DFT results

| Compound | Symmetry | Functional | Volume per atom [Å³ per atom] |
|---|---|---|---|
| orthorhombic Ga2InPd3Rh3Zn3 | Cmm2 | optPBE-vdW | 14.9 |